Computed values

| Formula | Case | Theory | Wiberg bond order between the central Ti and the leaving N | IAO atomic charge at the Ti centre [e] | Charge of the departing N atom in the intrinsic atomic orbital basis [e] |
|---|---|---|---|---|---|
| second intermediate in the aqueous cleavage of the Ti-N bond of TiF3-NHTi(OH)3 (a cluster model of the oxidised surface of a nitride of Ti) by HO2⁻ (keeping its O-O bond) | 3 further explicit waters, etchant at 1 mol/L, a path on which the metal first binds the new group; at this point: with the bond whole and a new group other than water on the metal | ωB97M-V/SMD//B3LYP-D4 | 0.44 | 1.56 | -0.94 |